Computed values

Crystal & Symmetry & Case & Functional & Result \\
\hline
Ti5ON4 & Immm, orthorhombic & wavelength: 633, thickness: 10 & DFT (r2SCAN) & b* 17; C* 17; solar absorption efficiency of a flat surface 20 %; light transmittance τv of a layer of thickness 10 nm under daylight illumination 57 %; hyperbolic bandwidth 0.00 eV; reflectivity difference ΔR between polarisations at λ = 633 nm 0 points \\
RuTmPO & P4/nmm, tetragonal & - & hybrid DFT (HSE06) & volume 15.0 Å3/atom \\